Calculated properties

| Formula | System | Functional | Remark | Result |
|---|---|---|---|---|
| chain-C6(ad) → CCCCC(ad) + C(ad) on rhodium (111) | chain-C6: a chain of bare carbon atoms | optB88-vdW//rev-vdW-DF2 | not checked against measurements | reaction energy with each species adsorbed separately -0.08 eV |
| elementary step CNC(CH2)NC* → CH2CNC* + CN* on Ru(0001) at an O precoverage of 9.8 nm⁻² | in-plane cell area 1.02 nm² | optB88-vdW//rev-vdW-DF2 | not checked against measurements | reaction energy with each species adsorbed separately 1.31 eV |
| the reaction Mo(cyclo[CCHCHCHCH])* → Mo* + cyclo[CCHCHCHCH]* on Mo(110) | - | rev-vdW-DF2 | this method puts whole depositions too far uphill | reaction energy with each species adsorbed separately -0.05 eV |
| clean TiN(100) | reaction Ru(tmm)(CO)3 → Ru(tmm)(CO)2* + CO* (Ru(tmm)(CO)3 = tricarbonyl(trimethylenemethane)ruthenium) at a full inhibitor layer of pyridine (bound by pyridine → C5H4N* + ½ H2; 4.5 per nm²), simulation cell cross-section 1.78 nm² | r2SCAN+rVV10 | not checked against measurements | ΔE$_{rxn}$ (separated reactants → adsorbed products) 1.05 eV |
| amorphous SiO$_2$ with 4.1×10¹⁴ OH/cm² | reaction O-H* + Ta(NMe2)5 → O-Ta(NMe2)4* + HNMe2 (Ta(NMe2)5 = pentakis(dimethylamido)tantalum) at a full inhibitor layer of bis(dimethylamino)dimethylsilane (bound by SiMe2(NMe2)2 + H* → SiC4H12N* + C2H7N; 2.1 per nm²), simulation cell cross-section 1.45 nm² | optB88-vdW//r2SCAN+rVV10 | not checked against measurements; one patch of a glass that a learned potential made; the slab has a lower form | ΔE$_{rxn}$ (separated reactants → adsorbed products) -0.04 eV; E(separated products) − E(separated reactants) 0.60 eV |
| pristine W(110) | reaction Mo(NMe2)4 → Mo(NMe2)3* + NMe2* (Mo(NMe2)4 = tetrakis(dimethylamido)molybdenum) at a full inhibitor layer of acetylacetone (enol) (bound by Hacac → C5H7O2* + ½ H2; 2.7 per nm²), less one molecule per cell,, simulation cell cross-section 1.48 nm² | optB88-vdW//r2SCAN+rVV10 | not checked against measurements | ΔE$_{rxn}$ (separated reactants → adsorbed products) 0.04 eV |
| pristine Cu(111) | reaction [C4H10N]* + HfCp(NMe2)3 → NMe2* + [C4H10N]Hf(C5H5)(NMe2)2 (HfCp(NMe2)3 = (cyclopentadienyl)tris(dimethylamido)hafnium) at a full inhibitor layer of butylamine (bound by BuNH2 → C4H10N* + ½ H2; 6.1 per nm²), less one molecule per cell,, simulation cell cross-section 1.48 nm² | optB88-vdW//r2SCAN+rVV10 | not checked against measurements | ΔE$_{rxn}$ (separated reactants → adsorbed products) -0.45 eV; E(separated products) − E(separated reactants) 0.83 eV |
| the reaction IrCl* → Ir* + Cl* on Ir(111) | - | optB88-vdW//rev-vdW-DF2 | this method puts whole depositions too far uphill | reaction energy with each species adsorbed separately 0.91 eV |
| CHCC* → CH* + C2* on Al/Rh-terminated RhAl(110) | - | rev-vdW-DF2 | not checked against measurements | reaction energy with each species adsorbed separately 0.23 eV |
| H-capped silicon (100)-(2×1) surface, one H on each atom of the dimers | reaction Si-H* + SiH3Cl → Si-Cl* + SiH4, simulation cell cross-section 1.18 nm² | r2SCAN+rVV10 | not checked against measurements | ΔE$_{rxn}$ (separated reactants → adsorbed products) -0.20 eV; E(separated products) − E(separated reactants) -0.06 eV; E$_{des}$ of the gaseous product 0.14 eV |
| amorphous Si$_3$N$_4$ with 4.3×10¹⁴ cm⁻² NH$_2$ and 4.3×10¹⁴ cm⁻² NH | reaction Mo(PhEt)2 → Mo(PhEt)* + PhEt (Mo(PhEt)2 = bis(ethylbenzene)molybdenum) at a full inhibitor layer of butanal (bound by butanal → C4H8O*; 0.9 per nm²), simulation cell cross-section 1.16 nm² | rev-vdW-DF2//r2SCAN+rVV10 | not checked against measurements; its edge-sharing tetrahedra may be unusually reactive; one patch of a glass that a learned potential made; the separated products may be too high; the slab has a lower form | E(separated products) − E(separated reactants) 1.51 eV |
| AlH(CH$_3$)$_2$* + TiCl$_4$* -> AlH(CH$_3$)$_2$Cl* + TiCl$_3$* on γ-TiAl(110) with Al termination | - | optB88-vdW//rev-vdW-DF2 | this method puts whole depositions too far uphill; a bond is so stretched that an adsorbate may be little more than its pieces | reaction energy with each species adsorbed separately 0.37 eV |